First-principles data

Task: estimate the r2SCAN result for Na2O [#186].
Answer: formation energy per atom -1.25 eV/atom
Experimentally, Na2O (anti-fluorite, Fm-3m) has a formation enthalpy of -99.4 kcal/mol (298 K).

Q: What does SevenNet-0 (machine-learned potential) give for HfO6Zr5 [#189]?
A: The formation energy per atom is -2.49 eV/atom.

Task: estimate the rVV10 result for Al5As2NP2 [#160].
Answer: formation energy per atom -0.54 eV/atom

Task: estimate the PBEsol result for CrMoB2 [Amm2].
Answer: formation energy per atom -0.53 eV/atom

Task: estimate the PBEsol result for InYZn [#44].
Answer: formation energy per atom -0.49 eV/atom

Task: estimate the r2SCAN result for Br5Rb2Ti [#123].
Answer: formation energy per atom -1.84 eV/atom

Q: What does HSE06 give for As3Cd2CsMg2 [#99]?
A: The formation energy per atom is -0.56 eV/atom.

Task: estimate the r2SCAN result for Hg5LaSr4 [#123].
Answer: formation energy per atom -0.59 eV/atom

Q: What does SevenNet-l3i5+D3(BJ) (machine-learned potential) give for Au2F12Mg [#115] (remark: doubtful: it relaxed to a cell whose proportions differ from the given one's by over 8%)?
A: The formation energy per atom is -1.28 eV/atom.

Q: What does PBEsol give for ordered Ge0.25Sn0.75 [#59]?
A: The formation energy per atom is 0.02 eV/atom.

Task: estimate the r2SCAN result for F3O3Rb3Te [#146].
Answer: formation energy per atom -2.17 eV/atom

Q: What does PET-OMat-S (machine-learned potential) give for Cs2HfK2Se4 [#21]?
A: The formation energy per atom is -1.26 eV/atom.